MgSn$_{2}$O$_{5}$ (C2/c) | the RPA on formation and cohesion (on r2SCAN's orbitals) | cohesive energy by the RPA 4.71 eV per atom
Ca$_{4}$P$_{2}$O (I4/mmm) | the RPA on formation and cohesion (on r2SCAN's orbitals) | cohesive energy by the RPA 4.05 eV per atom | formation energy by the RPA -1.85 eV per atom